At the DFT-LDA level, Os4GeSi3 (space group R3) shows a hole effective mass (harmonic mean over directions) of 1.117 m₀.
At the DFT (PBE) level, LaYSc2O6 (space group P-6m2) (+2% uniaxial strain along [1-100]) shows a strain-induced change in total energy of 2.532 meV per atom and a stress along the uniaxial loading direction (positive for tension) of 2.919 GPa.